| crystal | symmetry | theory | remark | formation energy [eV/atom] |
|---|---|---|---|---|
| HgSnAs2 | I-42d | revTPSS | doubtful: it includes the strain energy of another functional's geometry | 0.0 |
| monoclinic Ba-Sr-Pd-Ag compound Ba3SrPd4Ag2 | C2 | r2SCAN | - | -0.5 |
| rhombohedral HgZn4SSe4 | R3m | SOGGA | - | -0.5 |
| tetragonal copper indium aluminum selenide Cu2InAlSe4 | I-4 | PET-OMAD-S (machine-learned potential) | - | -0.5 |